Crystal; Space group; Case; Theory; Remark; Result
an O vacancy near the interface of amorphous HfO2 on amorphous Al2O3; -; 3.1 Å into the amorphous Al2O3 from interface 2, at a site bonded to 3 Al, Fermi level at the VBM of amorphous HfO2, against O2 molecules; r²SCAN; "one site in one model; the defect moves or rebonds away from this site; not converged with the cell's size; a lower structure may be missing; not checked against measurements"; formation energy of the defect with charge q = +2 0.12 eV
CH2NC(CH3)NC on Ni-terminated δ-Ni2Si(100), indexed with b < a < c; -; -; rev-vdW-DF2; this method missed its lab check; formation energy (gas-phase references: CH4, NH3, H2) 5.55 eV
cyclic C(CH3)CH2CH2CHCH adsorbed on the Rh(111) surface; -; -; r²SCAN+rVV10//rev-vdW-DF2; "the same calculation in rev-vdW-DF2 missed its lab check; the slab's lower magnetic state isn't used"; ΔE_f [CH4(g)/H2(g) reference] 4.38 eV
SiHI adsorbed on Si-terminated NiSi2(111); -; -; RPBE//rev-vdW-DF2; "the same calculation in rev-vdW-DF2 missed its lab check; some starts fell apart, so it may be short-lived"; formation energy (gas-phase references: SiH4, HI, H2) -0.59 eV
hole-induced peroxide defect (self-trapped holes, net charge +2) in amorphous In-Ga-Zn oxide of atomic ratio In:Ga:Zn = 2:1:3; -; on atoms within a few Å of an O site at the top of the valence band, originally bonded to Zn at 1.93 Å, Zn at 1.95 Å, Zn at 2.00 Å, In at 2.52 Å, Fermi level at the conduction band minimum, against the perfect film; HSE06 (relaxed in HSE06); "a learned potential made the glass; not checked against measurements, and a related check on crystals missed; one site in one model"; formation energy at charge +2 2.75 eV
CCHCHCHCHC on Si-terminated Mo3Si(110); -; -; RPBE//rev-vdW-DF2; the same calculation in rev-vdW-DF2 missed its lab check; ΔE_f [CH4(g)/H2(g) reference] 9.06 eV
(N2)_i in a-InGaO (In:Ga = 3:1); -; E_F = E_CBM, with respect to N2(g), site bordering a void, geometry at charge 0: N2 molecule, both N atoms without metal bonds; r²SCAN; "a learned potential made the glass; not checked against measurements; without dispersion; one site in one model"; formation energy at charge 0 1.18 eV
CNH on Si-terminated TaSi2(10-12); -; -; rev-vdW-DF2; this method missed its lab check; formation energy (gas-phase references: CH4, NH3, H2) 1.25 eV
N dopant at the O site of amorphous In-Ga-O with cation ratio In:Ga = 2:1; -; parent site O, CN = 3: Ga 1.83 Å, In 2.03 Å, In 2.11 Å, Fermi level: CBM, references: ½N2, ½O2; r²SCAN; "a learned potential made the glass; not checked against measurements, and a related check on crystals missed; a single hole may be bound too weakly; one site in one model"; formation energy at charge 0 4.71 eV
interstitial chlorine in amorphous indium gallium oxide (In:Ga = 1:1); -; form at this site for q = -1: chloride ion, bonds: Cl–In 2.47 Å and Cl–In 2.80 Å, E_C − E_F = 0 eV, reference: ½Cl2; HSE06; "a learned potential made the glass; not checked against measurements; one site in one model; includes a lasting rearrangement of the glass"; formation energy at charge -1 -0.08 eV
O vacancy near the interface of HfO2/SiO2 on the (001) surface of Si; -; 0.1 Å into the amorphous HfO2 from interface 2, the first interface of SiO2 with HfO2, at a site bonded to 2 Hf + 1 Si, Fermi level at the VBM of Si, against O2 molecules; HSE06; "one site in one model; the defect moves or rebonds away from this site; not checked against measurements"; formation energy of the defect with charge q = +1 5.69 eV
F on O's site in amorphous In-Ga-Zn oxide (In:Ga:Zn = 4:2:3); -; at an O site originally bonded to Ga at 1.88 Å, Zn at 2.05 Å, Zn at 2.06 Å, In at 2.41 Å, Fermi level at the conduction band minimum, against ½F2 and ½O2; HSE06 (relaxed in HSE06); "a learned potential made the glass; not checked against measurements; one site in one model"; "formation energy at charge +1 -0.37 eV; formation energy at charge -1 0.75 eV"
nitrogen incorporated in place of oxygen in an amorphous InGaZnO4 network quenched at 3 kelvin per picosecond; -; on a threefold O site with Ga neighbors at 1.89, 1.89 and 1.92 Å in the pristine host, Fermi energy at the conduction band edge, with respect to ½N2 and ½O2; HISS; "a learned potential made the glass; not checked against measurements, and a related check on crystals missed; one site in one model; includes a lasting rearrangement of the glass"; formation energy at charge +1 5.59 eV
CH3N adsorbed on Al-terminated RuAl(100); -; -; r²SCAN+rVV10//rev-vdW-DF2; the same calculation in rev-vdW-DF2 missed its lab check; formation energy (gas-phase references: CH4, NH3, H2) 0.89 eV
Mo(110) with adsorbed MoH2; -; -; optB88-vdW//rev-vdW-DF2; the same calculation in rev-vdW-DF2 missed its lab check; ΔE_f vs. Mo(s) and H2(g) -0.19 eV
cyclo[C(C(C)(CH3))CHCHC(CH2)CHCH] adsorbed on Ru(10-11); -; -; r²SCAN+rVV10//rev-vdW-DF2; the same calculation in rev-vdW-DF2 missed its lab check; ΔE_f [CH4(g)/H2(g) reference] 7.65 eV
W((CH3)3CN)2 adsorbed on W(110); -; -; optB88-vdW//rev-vdW-DF2; the same calculation in rev-vdW-DF2 missed its lab check; formation energy (reference phases: W(s), CH4(g), NH3(g), H2(g)) 2.84 eV
Nb(cyclo[CCHCHCHCH]) adsorbed on Si-terminated NbSi2(10-12); -; -; rev-vdW-DF2; this method missed its lab check; formation energy relative to Nb(s), CH4(g) and H2(g) 3.88 eV
F occupying the oxygen site in amorphous 1:1:4 In-Ga-Zn oxide; -; at an O site with original bond lengths of 1.85 and 1.85 Å (Ga–O) and 1.92 Å (Zn–O), E_F at the CBM, relative to ½F2 and ½O2; HISS; "a learned potential made the glass; not checked against measurements; one site in one model"; formation energy at charge +1 0.09 eV
adsorbed CH3C(C)CH on Al/Ni-terminated NiAl(110); -; -; r²SCAN+rVV10//rev-vdW-DF2; the same calculation in rev-vdW-DF2 missed its lab check; ΔE_f [CH4(g)/H2(g) reference] 5.21 eV
oxygen vacancy near the a-HfO2/a-InGa3Zn2O8 interface; -; 3-coordinated site (all Hf) in a-HfO2, 3.0 Å away from interface 2, E_F at the top of the a-InGa3Zn2O8 valence band, μ set by molecular O2; HISS; "one site in one model; not converged with the cell's size; a lower structure may be missing; not checked against measurements"; formation energy of the defect with charge q = +2 -2.57 eV
CHNH2 adsorbed on Si-terminated IrSi(011) (axes b < a < c); -; -; RPBE//rev-vdW-DF2; the same calculation in rev-vdW-DF2 missed its lab check; formation energy (gas-phase references: CH4, NH3, H2) 1.66 eV
TiB2; P6/mmm; neutral Ti vacancy; PBEsol on r²SCAN geometries; "not checked against measurements; may not be converged with the cell's size"; formation energy relative to bulk Ti 5.60 eV
hydrogen interstitial (H_i) in a-In-Ga-Zn-O with In:Ga:Zn = 3:1:2; -; mean across sites, E_F at CBM, reservoir ½H2; r²SCAN; "a learned potential made the glass; not checked against measurements; some of its traps are shallow in r2SCAN, and may ionise in a larger cell"; formation energy at charge -1 1.05 eV